{"compound": "a-Ga-Zn-O (cation ratio Ga:Zn = 1:2)", "system": "O atom (bonded to 1 Ga and 3 Zn; 2.88 Å from the defect) at interstitial H (charge -1; as H on metal; nearest metals Zn at 1.6 Å, Zn at 1.7 Å, Ga at 2.5 Å, Zn at 2.9 Å and Zn at 2.9 Å)", "method": "r2SCAN", "remark": "not checked against measurements; a learned potential made the glass; usually not the lowest form at this charge; includes a lasting rearrangement of the glass; without the cell's charged background, about 0.2 eV higher per unit of positive charge; with the core hole its sign may differ", "O 1s binding energy shift in the initial-state approximation, relative to the O mean in the pristine film [eV]": -0.01, "initial-state chemical shift of the O 1s XPS binding energy from the same atom's defect-free value [eV]": 0.21}
{"compound": "a-Ga-Zn-O (cation ratio Ga:Zn = 1:1)", "system": "O atom (bonded to 1 Ga and 3 Zn; 3.03 Å from the defect) at an O vacancy (charge +2; the missing O was bonded to 2 Ga and 1 Zn; nearest metals Zn at 1.8 Å, Ga at 2.0 Å, Ga at 2.4 Å, Ga at 3.0 Å and Zn at 3.2 Å)", "method": "r2SCAN", "remark": "not checked against measurements; a learned potential made the glass; without the cell's charged background, about 0.2 eV higher per unit of positive charge; with the core hole its sign may differ", "O 1s binding energy shift in the initial-state approximation, relative to the O mean in the pristine film [eV]": 0.39, "initial-state chemical shift of the O 1s XPS binding energy from the same atom's defect-free value [eV]": 0.09}
{"compound": "a-In-Zn-O (cation ratio In:Zn = 1:3)", "system": "O atom (bonded to 1 In and 3 Zn; 2.86 Å from the defect) at an O vacancy holding one H (charge +1; as H on metal; the missing O was bonded to 1 In and 3 Zn; nearest metals Zn at 1.8 Å, In at 2.1 Å, Zn at 2.5 Å, Zn at 2.6 Å and Zn at 2.9 Å)", "method": "r2SCAN", "remark": "not checked against measurements; a learned potential made the glass; without the cell's charged background, about 0.2 eV higher per unit of positive charge; with the core hole its sign may differ", "O 1s binding energy shift in the initial-state approximation, relative to the O mean in the pristine film [eV]": -0.04, "initial-state chemical shift of the O 1s XPS binding energy from the same atom's defect-free value [eV]": 0.20}
{"compound": "a-In-Ga-O (cation ratio In:Ga = 2:1)", "system": "O atom (bonded to 3 In and 1 Ga; to 2 In and 1 Ga without the defect; 3.97 Å from the defect) at an O vacancy (charge +2; the missing O was bonded to 3 In and 1 Ga; nearest metals In at 2.4 Å, Ga at 2.5 Å, In at 2.5 Å, In at 2.6 Å and Ga at 3.3 Å)", "method": "r2SCAN", "remark": "not checked against measurements; a learned potential made the glass; includes a lasting rearrangement of the glass; without the cell's charged background, about 0.2 eV higher per unit of positive charge; with the core hole its sign may differ", "O 1s binding energy shift in the initial-state approximation, relative to the O mean in the pristine film [eV]": 0.07, "initial-state chemical shift of the O 1s XPS binding energy from the same atom's defect-free value [eV]": 0.48}
{"compound": "a-Ga-Zn-O (cation ratio Ga:Zn = 1:5)", "system": "O atom (bonded to 4 Zn; 3.57 Å from the defect) at an O vacancy (charge +2; the missing O was bonded to 2 Ga and 1 Zn; nearest metals Ga at 1.9 Å, Zn at 2.2 Å, Zn at 3.3 Å, Zn at 3.5 Å and Zn at 3.5 Å)", "method": "r2SCAN", "remark": "not checked against measurements; a learned potential made the glass; includes a lasting rearrangement of the glass; without the cell's charged background, about 0.2 eV higher per unit of positive charge; with the core hole its sign may differ", "O 1s binding energy shift in the initial-state approximation, relative to the O mean in the pristine film [eV]": -0.31, "initial-state chemical shift of the O 1s XPS binding energy from the same atom's defect-free value [eV]": -0.10}
{"compound": "amorphous In-Ga oxide (In:Ga = 3:1)", "system": "O atom (bonded to 2 In and 1 Ga; 3.42 Å from the defect) at interstitial H (charge +1; as a hydroxyl; nearest metals In at 2.5 Å, In at 2.7 Å, In at 2.9 Å, In at 3.0 Å and In at 3.1 Å)", "method": "r2SCAN", "remark": "not checked against measurements; a learned potential made the glass; without the cell's charged background, about 0.2 eV higher per unit of positive charge; with the core hole its sign may differ", "O 1s binding energy shift in the initial-state approximation, relative to the O mean in the pristine film [eV]": -0.18, "initial-state chemical shift of the O 1s XPS binding energy from the same atom's defect-free value [eV]": 0.06}
{"compound": "amorphous InGaZnO4 (cooled at 3 K/ps)", "system": "O atom (bonded to 2 In and 1 Ga; 3.73 Å from the defect) at an O vacancy (charge +2; the missing O was bonded to 1 Ga and 2 Zn; nearest metals Zn at 2.2 Å, Ga at 2.7 Å, Zn at 2.8 Å, Zn at 3.0 Å and Ga at 3.5 Å)", "method": "r2SCAN", "remark": "not checked against measurements; a learned potential made the glass; includes a lasting rearrangement of the glass; without the cell's charged background, about 0.2 eV higher per unit of positive charge; with the core hole its sign may differ", "O 1s binding energy shift in the initial-state approximation, relative to the O mean in the pristine film [eV]": 0.11, "initial-state chemical shift of the O 1s XPS binding energy from the same atom's defect-free value [eV]": 0.07}
{"compound": "amorphous indium gallium zinc oxide with an atomic ratio of In:Ga:Zn = 3:1:2", "system": "O atom (bonded to 2 In, 1 Ga and 1 Zn; 3.22 Å from the defect) at an O vacancy holding two H (charge +2; as one H on metal and a hydroxyl; the missing O was bonded to 4 In; nearest metals In at 2.1 Å, In at 2.3 Å, In at 2.3 Å, In at 2.6 Å and Ga at 3.5 Å)", "method": "r2SCAN", "remark": "not checked against measurements; a learned potential made the glass; without the cell's charged background, about 0.2 eV higher per unit of positive charge; with the core hole its sign may differ", "O 1s binding energy shift in the initial-state approximation, relative to the O mean in the pristine film [eV]": 0.60, "initial-state chemical shift of the O 1s XPS binding energy from the same atom's defect-free value [eV]": 0.24}
{"compound": "amorphous indium gallium zinc oxide with an atomic ratio of In:Ga:Zn = 1:1:2", "system": "O atom (bonded to 1 In, 1 Ga and 1 Zn; 3.13 Å from the defect) at an O vacancy (charge 0; the missing O was bonded to 1 In and 2 Zn; nearest metals Zn at 1.6 Å, Zn at 1.6 Å, In at 2.1 Å, Zn at 2.8 Å and In at 3.0 Å)", "method": "r2SCAN", "remark": "not checked against measurements; a learned potential made the glass; with the core hole its sign may differ", "O 1s binding energy shift in the initial-state approximation, relative to the O mean in the pristine film [eV]": -0.48, "initial-state chemical shift of the O 1s XPS binding energy from the same atom's defect-free value [eV]": 0.04}
{"compound": "a-In-Zn-O (cation ratio In:Zn = 5:1)", "system": "O atom (bonded to 3 In; 3.89 Å from the defect) at an O vacancy holding two H (charge 0; as two H on metals; the missing O was bonded to 3 In; nearest metals In at 2.0 Å, In at 2.3 Å, In at 2.5 Å, Zn at 2.9 Å and In at 3.4 Å)", "method": "r2SCAN", "remark": "not checked against measurements; a learned potential made the glass; with the core hole its sign may differ", "O 1s binding energy shift in the initial-state approximation, relative to the O mean in the pristine film [eV]": 0.20, "initial-state chemical shift of the O 1s XPS binding energy from the same atom's defect-free value [eV]": 0.07}
{"compound": "amorphous Ga-Zn oxide (Ga:Zn = 5:1)", "system": "O atom (bonded to 3 Ga; 3.31 Å from the defect) at an O vacancy (charge +2; the missing O was bonded to 3 Ga; nearest metals Ga at 1.8 Å, Ga at 2.0 Å, Ga at 2.4 Å, Ga at 3.2 Å and Ga at 3.2 Å)", "method": "r2SCAN", "remark": "not checked against measurements; a learned potential made the glass; without the cell's charged background, about 0.2 eV higher per unit of positive charge; with the core hole its sign may differ", "O 1s binding energy shift in the initial-state approximation, relative to the O mean in the pristine film [eV]": -0.12, "initial-state chemical shift of the O 1s XPS binding energy from the same atom's defect-free value [eV]": -0.09}
{"compound": "a-In-Ga-O (cation ratio In:Ga = 1:1)", "system": "O atom (bonded to 3 In; 2.70 Å from the defect) at interstitial H (charge -1; as a hydroxyl; nearest metals Ga at 2.6 Å, In at 2.7 Å, In at 2.9 Å, In at 2.9 Å and Ga at 2.9 Å)", "method": "r2SCAN", "remark": "not checked against measurements; a learned potential made the glass; metals trap two of the electrons, and in HSE06 such forms are almost never as stable as charge +1; without the cell's charged background, about 0.2 eV higher per unit of positive charge; with the core hole its sign may differ", "O 1s binding energy shift in the initial-state approximation, relative to the O mean in the pristine film [eV]": -0.41, "initial-state chemical shift of the O 1s XPS binding energy from the same atom's defect-free value [eV]": 0.02}
{"compound": "amorphous indium gallium zinc oxide with an atomic ratio of In:Ga:Zn = 5:1:6", "system": "O atom (bonded to 3 In; 3.16 Å from the defect) at interstitial H (charge -1; as a hydroxyl; nearest metals In at 2.6 Å, In at 2.6 Å, In at 2.6 Å, Ga at 2.7 Å and Zn at 2.9 Å)", "method": "r2SCAN", "remark": "not checked against measurements; a learned potential made the glass; it may ionize in a larger cell; metals trap two of the electrons, and in HSE06 such forms are almost never as stable as charge +1; includes a lasting rearrangement of the glass; without the cell's charged background, about 0.2 eV higher per unit of positive charge; with the core hole its sign may differ", "O 1s binding energy shift in the initial-state approximation, relative to the O mean in the pristine film [eV]": -0.39, "initial-state chemical shift of the O 1s XPS binding energy from the same atom's defect-free value [eV]": 0.29}
{"compound": "a-In-Zn-O (cation ratio In:Zn = 1:2)", "system": "O atom (bonded to 2 In and 2 Zn; 3.89 Å from the defect) at an O vacancy holding one H (charge +1; as H on metal; the missing O was bonded to 1 In and 3 Zn; nearest metals Zn at 1.7 Å, In at 1.9 Å, Zn at 2.2 Å, Zn at 2.7 Å and In at 3.3 Å)", "method": "r2SCAN", "remark": "not checked against measurements; a learned potential made the glass; without the cell's charged background, about 0.2 eV higher per unit of positive charge; with the core hole its sign may differ", "O 1s binding energy shift in the initial-state approximation, relative to the O mean in the pristine film [eV]": 0.23, "initial-state chemical shift of the O 1s XPS binding energy from the same atom's defect-free value [eV]": 0.12}
{"compound": "amorphous indium gallium zinc oxide with an atomic ratio of In:Ga:Zn = 4:1:1", "system": "O atom (bonded to 2 In and 1 Ga; 3.83 Å from the defect) at interstitial H (charge +1; as a hydroxyl; nearest metals In at 2.4 Å, In at 2.6 Å, In at 2.7 Å, Ga at 2.8 Å and Ga at 2.8 Å)", "method": "r2SCAN", "remark": "not checked against measurements; a learned potential made the glass; includes a lasting rearrangement of the glass; without the cell's charged background, about 0.2 eV higher per unit of positive charge; with the core hole its sign may differ", "O 1s binding energy shift in the initial-state approximation, relative to the O mean in the pristine film [eV]": 0.23, "initial-state chemical shift of the O 1s XPS binding energy from the same atom's defect-free value [eV]": -0.09}
{"compound": "amorphous In-Ga oxide (In:Ga = 1:2)", "system": "O atom (bonded to 1 In and 2 Ga; to 1 In and 3 Ga without the defect; 2.74 Å from the defect) at interstitial H (charge +1; as a hydroxyl; nearest metals Ga at 2.5 Å, In at 2.6 Å, Ga at 2.6 Å, In at 2.7 Å and In at 2.9 Å)", "method": "r2SCAN", "remark": "not checked against measurements; a learned potential made the glass; without the cell's charged background, about 0.2 eV higher per unit of positive charge; with the core hole its sign may differ", "O 1s binding energy shift in the initial-state approximation, relative to the O mean in the pristine film [eV]": -0.14, "initial-state chemical shift of the O 1s XPS binding energy from the same atom's defect-free value [eV]": -0.05}
{"compound": "amorphous In-Ga-Zn oxide (In:Ga:Zn = 1:3:6)", "system": "O atom (neighbours Zn at 1.93 Å (which has 4 O), Zn at 1.97 Å (4 O), Zn at 1.98 Å (3 O), Zn at 2.01 Å (3 O); 1.94 Å from the defect) at an O vacancy with one H 4.2 Å away (charge -1; as H on metal; the missing O was bonded to 1 Ga and 3 Zn; the metals nearest to the vacant site are Zn at 1.4 Å, Zn at 1.4 Å, Zn at 1.6 Å, Zn at 3.4 Å and Zn at 3.4 Å)", "method": "r2SCAN", "remark": "not checked against measurements; a learned potential made the glass; metals trap two of the electrons, and in HSE06 such forms are almost never as stable as charge +1; without the cell's charged background, about 0.2 eV higher per unit of positive charge; with the core hole its sign may differ", "O 1s binding energy shift in the initial-state approximation, relative to the O mean in the pristine film [eV]": -0.80, "initial-state chemical shift of the O 1s XPS binding energy from the same atom's defect-free value [eV]": -0.90}
{"compound": "amorphous Ga-Zn oxide (Ga:Zn = 2:1)", "system": "O atom (bonded to 3 Ga; 2.63 Å from the defect) at an O vacancy holding one H (charge -1; as H on metal; the missing O was bonded to 2 Ga and 2 Zn; nearest metals Ga at 1.8 Å, Zn at 2.1 Å, Zn at 2.1 Å, Ga at 2.4 Å and Ga at 3.3 Å)", "method": "r2SCAN", "remark": "not checked against measurements; a learned potential made the glass; metals trap two of the electrons; includes a lasting rearrangement of the glass; without the cell's charged background, about 0.2 eV higher per unit of positive charge; with the core hole its sign may differ", "O 1s binding energy shift in the initial-state approximation, relative to the O mean in the pristine film [eV]": 0.28, "initial-state chemical shift of the O 1s XPS binding energy from the same atom's defect-free value [eV]": -0.16}
{"compound": "amorphous indium gallium zinc oxide with an atomic ratio of In:Ga:Zn = 1:3:2", "system": "O atom (bonded to 1 Ga and 2 Zn; 2.94 Å from the defect) at an O vacancy (charge +2; the missing O was bonded to 1 In, 1 Ga and 2 Zn; nearest metals Ga at 2.0 Å, Zn at 2.1 Å, Zn at 2.5 Å, In at 2.7 Å and Ga at 3.5 Å)", "method": "r2SCAN", "remark": "not checked against measurements; a learned potential made the glass; includes a lasting rearrangement of the glass; without the cell's charged background, about 0.2 eV higher per unit of positive charge; with the core hole its sign may differ", "O 1s binding energy shift in the initial-state approximation, relative to the O mean in the pristine film [eV]": -0.62, "initial-state chemical shift of the O 1s XPS binding energy from the same atom's defect-free value [eV]": 0.09}
{"compound": "a-In-Ga-O (cation ratio In:Ga = 1:5)", "system": "O atom (bonded to 1 In and 2 Ga; 3.03 Å from the defect) at an O vacancy holding one H (charge -1; as H on metal; the missing O was bonded to 1 In and 2 Ga; nearest metals Ga at 1.8 Å, In at 2.1 Å, Ga at 2.1 Å, Ga at 3.4 Å and Ga at 3.6 Å)", "method": "r2SCAN", "remark": "not checked against measurements; a learned potential made the glass; metals trap two of the electrons, and in HSE06 such forms are almost never as stable as charge +1; without the cell's charged background, about 0.2 eV higher per unit of positive charge; with the core hole its sign may differ", "O 1s binding energy shift in the initial-state approximation, relative to the O mean in the pristine film [eV]": -0.03, "initial-state chemical shift of the O 1s XPS binding energy from the same atom's defect-free value [eV]": -0.10}
{"compound": "a-In-Zn-O (cation ratio In:Zn = 2:1)", "system": "O atom (bonded to 2 In and 2 Zn; 3.86 Å from the defect) at interstitial H (charge -1; as a hydroxyl; nearest metals In at 2.5 Å, Zn at 2.5 Å, In at 2.6 Å, In at 2.7 Å and In at 3.0 Å)", "method": "r2SCAN", "remark": "not checked against measurements; a learned potential made the glass; it may ionize in a larger cell; metals trap two of the electrons, and in HSE06 such forms are almost never as stable as charge +1; without the cell's charged background, about 0.2 eV higher per unit of positive charge; with the core hole its sign may differ", "O 1s binding energy shift in the initial-state approximation, relative to the O mean in the pristine film [eV]": -0.18, "initial-state chemical shift of the O 1s XPS binding energy from the same atom's defect-free value [eV]": 0.10}
{"compound": "amorphous indium gallium zinc oxide with an atomic ratio of In:Ga:Zn = 2:1:3", "system": "O atom (bonded to 3 In and 1 Zn; 2.26 Å from the defect) at an O vacancy (charge +2; the missing O was bonded to 1 In, 1 Ga and 2 Zn; nearest metals Zn at 2.2 Å, Ga at 2.3 Å, Zn at 2.4 Å, In at 2.6 Å and Zn at 3.4 Å)", "method": "r2SCAN", "remark": "not checked against measurements; a learned potential made the glass; without the cell's charged background, about 0.2 eV higher per unit of positive charge; with the core hole its sign may differ", "O 1s binding energy shift in the initial-state approximation, relative to the O mean in the pristine film [eV]": 0.19, "initial-state chemical shift of the O 1s XPS binding energy from the same atom's defect-free value [eV]": 0.55}
{"compound": "a-In-Zn-O (cation ratio In:Zn = 1:1)", "system": "O atom (bonded to 3 In and 1 Zn; 3.57 Å from the defect) at an O vacancy holding one H (charge -1; as H on metal; the missing O was bonded to 1 In and 3 Zn; nearest metals Zn at 2.2 Å, Zn at 2.2 Å, Zn at 2.2 Å, In at 2.3 Å and Zn at 2.7 Å)", "method": "r2SCAN", "remark": "not checked against measurements; a learned potential made the glass; it may ionize in a larger cell; metals trap two of the electrons, and in HSE06 such forms are almost never as stable as charge +1; without the cell's charged background, about 0.2 eV higher per unit of positive charge; with the core hole its sign may differ", "O 1s binding energy shift in the initial-state approximation, relative to the O mean in the pristine film [eV]": -0.16, "initial-state chemical shift of the O 1s XPS binding energy from the same atom's defect-free value [eV]": -0.02}
{"compound": "amorphous indium gallium zinc oxide with an atomic ratio of In:Ga:Zn = 10:1:1", "system": "O atom (bonded to 3 In and 1 Zn; 2.58 Å from the defect) at an O vacancy (charge +2; the missing O was bonded to 4 In; nearest metals In at 2.1 Å, In at 2.2 Å, In at 2.5 Å, In at 2.6 Å and Zn at 3.4 Å)", "method": "r2SCAN", "remark": "not checked against measurements; a learned potential made the glass; without the cell's charged background, about 0.2 eV higher per unit of positive charge; with the core hole its sign may differ", "O 1s binding energy shift in the initial-state approximation, relative to the O mean in the pristine film [eV]": 0.58, "initial-state chemical shift of the O 1s XPS binding energy from the same atom's defect-free value [eV]": 0.44}
{"compound": "amorphous indium gallium zinc oxide with an atomic ratio of In:Ga:Zn = 1:4:1", "system": "O atom (bonded to 2 Ga and 1 Zn; 3.75 Å from the defect) at an O vacancy holding two H (charge 0; as two H on metals; the missing O was bonded to 1 In, 1 Ga and 2 Zn; nearest metals Zn at 1.9 Å, Zn at 2.0 Å, In at 2.2 Å, Ga at 2.3 Å and Ga at 3.6 Å)", "method": "r2SCAN", "remark": "not checked against measurements; a learned potential made the glass; includes a lasting rearrangement of the glass; with the core hole its sign may differ", "O 1s binding energy shift in the initial-state approximation, relative to the O mean in the pristine film [eV]": -0.08, "initial-state chemical shift of the O 1s XPS binding energy from the same atom's defect-free value [eV]": -0.10}
{"compound": "amorphous indium gallium zinc oxide with an atomic ratio of In:Ga:Zn = 2:1:2", "system": "O atom (bonded to 1 Ga and 2 Zn; 3.20 Å from the defect) at interstitial H (charge -1; as a hydroxyl; nearest metals Zn at 2.3 Å, Zn at 2.4 Å, In at 2.4 Å, Zn at 2.5 Å and Ga at 3.3 Å)", "method": "r2SCAN", "remark": "not checked against measurements; a learned potential made the glass; it may ionize in a larger cell; metals trap two of the electrons, and in HSE06 such forms are almost never as stable as charge +1; without the cell's charged background, about 0.2 eV higher per unit of positive charge; with the core hole its sign may differ", "O 1s binding energy shift in the initial-state approximation, relative to the O mean in the pristine film [eV]": -0.02, "initial-state chemical shift of the O 1s XPS binding energy from the same atom's defect-free value [eV]": 0.08}
{"compound": "amorphous In-Ga-Zn oxide (In:Ga:Zn = 1:2:1)", "system": "O atom (bonded to 2 In, 1 Ga and 1 Zn; 3.15 Å from the defect) at interstitial H (charge +1; as a hydroxyl; nearest metals Ga at 2.4 Å, Ga at 2.8 Å, Ga at 2.8 Å, Zn at 2.8 Å and Ga at 2.9 Å)", "method": "r2SCAN", "remark": "not checked against measurements; a learned potential made the glass; includes a lasting rearrangement of the glass; without the cell's charged background, about 0.2 eV higher per unit of positive charge; with the core hole its sign may differ", "O 1s binding energy shift in the initial-state approximation, relative to the O mean in the pristine film [eV]": 0.21, "initial-state chemical shift of the O 1s XPS binding energy from the same atom's defect-free value [eV]": 0.28}
{"compound": "amorphous indium gallium zinc oxide with an atomic ratio of In:Ga:Zn = 2:3:1", "system": "O atom (bonded to 1 Ga and 2 Zn; 3.53 Å from the defect) at an O vacancy (charge 0; the missing O was bonded to 1 In and 2 Ga; nearest metals In at 1.3 Å, Ga at 1.8 Å, Ga at 2.4 Å, In at 3.3 Å and Zn at 3.5 Å)", "method": "r2SCAN", "remark": "not checked against measurements; a learned potential made the glass; with the core hole its sign may differ", "O 1s binding energy shift in the initial-state approximation, relative to the O mean in the pristine film [eV]": -0.16, "initial-state chemical shift of the O 1s XPS binding energy from the same atom's defect-free value [eV]": -0.04}
{"compound": "amorphous indium gallium zinc oxide with an atomic ratio of In:Ga:Zn = 5:1:3", "system": "O atom (bonded to 2 In and 1 Zn; to 3 In and 1 Zn without the defect; 3.06 Å from the defect) at interstitial H (charge -1; as a hydroxyl; nearest metals In at 2.5 Å, In at 2.6 Å, In at 2.6 Å, Ga at 2.7 Å and Zn at 3.0 Å)", "method": "r2SCAN", "remark": "not checked against measurements; a learned potential made the glass; it may ionize in a larger cell; metals trap two of the electrons, and in HSE06 such forms are almost never as stable as charge +1; without the cell's charged background, about 0.2 eV higher per unit of positive charge; with the core hole its sign may differ", "O 1s binding energy shift in the initial-state approximation, relative to the O mean in the pristine film [eV]": -0.07, "initial-state chemical shift of the O 1s XPS binding energy from the same atom's defect-free value [eV]": -0.25}
{"compound": "Ga2O3 in the amorphous phase", "system": "O atom (bonded to 3 Ga; 3.22 Å from the defect) at an O vacancy (charge +2; the missing O was bonded to 3 Ga; nearest metals Ga at 2.0 Å, Ga at 2.2 Å, Ga at 2.6 Å, Ga at 3.1 Å and Ga at 3.4 Å)", "method": "r2SCAN", "remark": "not checked against measurements; a learned potential made the glass; without the cell's charged background, about 0.2 eV higher per unit of positive charge; with the core hole its sign may differ", "O 1s binding energy shift in the initial-state approximation, relative to the O mean in the pristine film [eV]": 0.53, "initial-state chemical shift of the O 1s XPS binding energy from the same atom's defect-free value [eV]": 0.31}
{"compound": "amorphous indium gallium zinc oxide with an atomic ratio of In:Ga:Zn = 3:1:1", "system": "O atom (bonded to 2 In, 1 Ga and 1 Zn; 2.55 Å from the defect) at an O vacancy holding one H (charge +1; as H on metal; the missing O was bonded to 2 In, 1 Ga and 1 Zn; nearest metals Ga at 1.7 Å, In at 2.2 Å, In at 2.3 Å, Zn at 2.7 Å and Ga at 3.2 Å)", "method": "r2SCAN", "remark": "not checked against measurements; a learned potential made the glass; includes a lasting rearrangement of the glass; without the cell's charged background, about 0.2 eV higher per unit of positive charge; with the core hole its sign may differ", "O 1s binding energy shift in the initial-state approximation, relative to the O mean in the pristine film [eV]": 0.47, "initial-state chemical shift of the O 1s XPS binding energy from the same atom's defect-free value [eV]": 0.18}